Computed values

theta-aluminium oxide, vacancy–vacancy complex ($\mathrm{V_{O}}$–$\mathrm{V_{Al}}$), charge -2, spin 1/2, on the Al site with 4 O at a mean 1.77 Å and the O site with 3 Al at a mean 1.83 Å, about Cs symmetry, nucleus: Al with 4 O at 1.75 to 1.81 Å, 3.29 Å from the atom with the most spin by hybrid DFT (HSE06) => e²qQ/h of ²⁷Al 6.24 MHz, asymmetry parameter η 0.00, ∫(ρ↑ − ρ↓) dV over the atom's Voronoi cell 0.009 electrons, s-orbital spin population in the atom's PAW sphere 0.003 electrons, local p-channel spin population (PAW-sphere projection) 0.003 electrons, integrated d spin density inside the atomic PAW sphere 0.001 electrons